DFT results

HISS run on RhAgTe4 (P2/m), Cd substitutional on Ag, 1 in 4 finished: density of states within about 0.4 eV of the Fermi level = 0.254 states/eV per atom